Computed values

monoclinic SrGe₂Br₆ (P2₁/c, monoclinic) | r²SCAN+rVV10 | formation energy -1.14 eV per atom
Sn4TeSe2S (P2/m) | r²SCAN+rVV10 | formation energy -0.37 eV per atom
In2Nb3Se4S2 (P-6m2) | r²SCAN+rVV10 | formation energy -0.94 eV per atom
monoclinic K₂PaU₂Se₆ (C2/m, monoclinic) | r²SCAN+rVV10 | formation energy -1.62 eV per atom
CaLa2Se3 (P-3m1) | r²SCAN+rVV10 | formation energy -2.27 eV per atom
tetragonal Sc₂PtAl₈ (P4/mmm, tetragonal) | DFT (r2SCAN) | formation energy -0.60 eV per atom
orthorhombic TaMoNi₆ (Pmm2, orthorhombic) | DFT (r2SCAN) | formation energy -0.20 eV per atom
tetragonal Mg₂ZrIn (P4/mmm, tetragonal) | DFT (r2SCAN) | formation energy -0.26 eV per atom
tetragonal Fr₃PtO₄ (I4/mmm, tetragonal) | DFT (r2SCAN) | formation energy -1.14 eV per atom
orthorhombic LuFe₄Ge₂ (Pnnm, orthorhombic) | DFT (r2SCAN) | formation energy -0.28 eV per atom
cubic InHfF₆ (Fm3̄m, cubic) | DFT (r2SCAN) | formation energy -3.32 eV per atom
hexagonal Zr₅Pb₃As (P6₃/mcm, hexagonal) | DFT (r2SCAN) | formation energy -0.66 eV per atom
trigonal CaCd₂Sb₂ (P3̄m1, trigonal) | r²SCAN+rVV10 | formation energy -0.58 eV per atom
tetragonal SmRu₄Sn₆ (I4̄2m, tetragonal) | DFT (r2SCAN) | formation energy -0.34 eV per atom
rhombohedral K₂PbMnI₆ (R3̄, rhombohedral) | r²SCAN+U+rVV10 | formation energy -1.10 eV per atom
Li2AgThCl8 (P-1) | r²SCAN+rVV10 | formation energy -1.85 eV per atom